{"formula": "Lu1 Pd2 Si2", "sg": "I4/mmm", "case": "neutral Pdᵢ center, 25-atom supercell", "xc": "DFT (r2SCAN)", "maximum atomic displacement in the host lattice [Å]": 0.483}
{"formula": "B4 W1", "sg": "P6₃/mmc", "case": "neutral Bᵢ center, 40-atom supercell", "xc": "DFT (r2SCAN)", "maximum atomic displacement in the host lattice [Å]": 0.053}
{"formula": "C5 Ge2 Si5", "sg": "P3m1", "case": "neutral Siᵢ center, 48-atom supercell", "xc": "DFT (r2SCAN)", "maximum atomic displacement in the host lattice [Å]": 1.812}
{"formula": "Bi1 S2 Sc1", "sg": "P1", "case": "neutral V_S center (site 4 of 4), 32-atom supercell", "xc": "DFT (r2SCAN)", "remark": "doubtful: a reported test of magnetic order or of stability may not show what is said of it", "maximum atomic displacement in the host lattice [Å]": 1.827}
{"formula": "In6 N1 P1 Sb4", "sg": "Pmm2", "case": "neutral V_In center (next to 2 N), 24-atom supercell", "xc": "DFT (r2SCAN)", "maximum atomic displacement in the host lattice [Å]": 0.588}
{"formula": "Nb2 Pt1 Se6", "sg": "C2/m", "case": "neutral Oᵢ center, 27-atom supercell", "xc": "r²SCAN+D3(BJ)", "maximum atomic displacement in the host lattice [Å]": 0.897}
{"formula": "Ag1 Pd2 Sr5", "sg": "Fmmm", "case": "neutral Srᵢ center, 32-atom supercell", "xc": "DFT (r2SCAN)", "maximum atomic displacement in the host lattice [Å]": 0.739}
{"formula": "Fe1 O5 P1 Zn1", "sg": "P1̄", "case": "neutral Feᵢ center, 32-atom supercell", "xc": "DFT (r2SCAN)", "maximum atomic displacement in the host lattice [Å]": 1.494}
{"formula": "Al2 As5 Ga4 P1", "sg": "Pm", "case": "neutral Cuᵢ center, 24-atom supercell", "xc": "DFT (r2SCAN)", "maximum atomic displacement in the host lattice [Å]": 0.140}
{"formula": "Pt2 Rh1 Zn4", "sg": "I4/mmm", "case": "neutral Ptᵢ center, 28-atom supercell", "xc": "DFT (r2SCAN)", "maximum atomic displacement in the host lattice [Å]": 0.086}
{"formula": "Ag1 Au1 Zr2", "sg": "P4mm", "case": "neutral Zr_Au center, 32-atom supercell", "xc": "DFT (r2SCAN)", "maximum atomic displacement in the host lattice [Å]": 0.100}
{"formula": "Ti5Ge2Sb", "sg": "I4/mcm", "case": "neutral Ti interstitial, 32-atom cell", "xc": "DFT (r2SCAN)", "maximum atomic displacement in the host lattice [Å]": 0.735}
{"formula": "B1 Te2 Ti4", "sg": "I4/m", "case": "neutral Bᵢ center, 28-atom supercell", "xc": "DFT (r2SCAN)", "maximum atomic displacement in the host lattice [Å]": 0.504}
{"formula": "As1 Bi1 La4 Se2", "sg": "P2/m", "case": "neutral Asᵢ center, 32-atom supercell", "xc": "DFT (r2SCAN)", "maximum atomic displacement in the host lattice [Å]": 0.352}
{"formula": "In6SSe8", "sg": "Cm", "case": "neutral Se vacancy (site 3 of 8), 45-atom cell", "xc": "r²SCAN+D3(BJ)", "maximum atomic displacement in the host lattice [Å]": 1.262}
{"formula": "Ge3 Hf1 La1", "sg": "P6₃/mmc", "case": "neutral Heᵢ center, 30-atom supercell", "xc": "DFT (r2SCAN)", "maximum atomic displacement in the host lattice [Å]": 0.169}